When Nb2TiVO8 (Cm) (+1.5% uniaxial strain along [001]) is calculated with DFT (LDA), the magnetic moment is 0.19 μB per atom.
We ran DFT (LDA) on MgFeO2 (Pmmm) (+1% biaxial strain in the (001) plane) and found that its magnetic moment is 0.00 μB per atom.
When Co$_{3}$Cu$_{2}$ (P$\bar{3}$m1) (+3.6% uniaxial strain along [0001], other dimensions held) is calculated with BLYP, the magnetic moment is 0.93 μB per atom.
When RbMn$_{3}$NbO$_{9}$ (Pmn2$_{1}$) is calculated with DFT (r2SCAN), the magnetic moment is 0.64 μB per atom.